crystal, case, method, remark, Eckart tunnelling factor κ at 100 °C for the highest TS, Eckart tunnelling factor κ at 200 °C for the highest TS, Eckart tunnelling factor κ at 300 °C for the highest TS, Eckart tunnelling factor κ at 400 °C for the highest TS
gas-phase reaction Mo(cyclo[CH2CHCHCHCHCHCH])(CO)2 + Si(OH)3(Si(OH)3) → Mo(cyclo[CH2CHCHCHCHCHCH])(Si(OH)3)2(CO)2, "second reactant: a molecular model of an oxygen vacancy, which is an Si-Si bond; surface modeled: silica", ωB97M-V//ωB97X-D3(BJ), "another of the model's groups binds in the highest saddle, which may lie too low", 1, 1, 1, 1
gas-phase conversion of Ta(CH3)2Cl2I to Ta(CH3)Cl2I2 via protonolysis by HI with release of CH4, -, ωB97M-V//ωB97X-D3(BJ), -, 1.1, 1, 1, 1
the gas-phase protolysis Nb(CH3O)5 + N2H4 → Nb(NH2NH)(CH3O)4 + CH3OH, -, ωB97M-V//ωB97X-D3(BJ), -, 1, 1, 1, 1
gas-phase conversion of MoO(NH2)2Cl2 to MoO(NH2)3Cl via protonolysis by NH3 with release of HCl, -, ωB97M-V//ωB97X-D3(BJ), -, 1.1, 1.1, 1, 1
gas-phase conversion of SiBr3F to SiBr2F2 via protonolysis by HF with release of HBr, -, ωB97M-V//ωB97X-D3(BJ), -, 1, 1, 1, 1
gas-phase insertion Pt(CH3)3Cp + SiHCl → Pt(SiHClCH3)(CH3)2Cp, -, ωB97M-V//ωB97X-D3(BJ), -, 1, 1, 1, 1
gas-phase protolysis Si(CH3)(N(CH3)2)(NH2)2 + NH3 → Si(N(CH3)2)(NH2)3 + CH4, -, ωB97M-V//ωB97X-D3(BJ), -, 2.9, 1.8, 1.5, 1.3
the gas-phase ligand exchange ScCl3 + SiF4 → ScCl2F + SiClF3, -, ωB97M-V//ωB97X-D3(BJ), -, 1, 1, 1, 1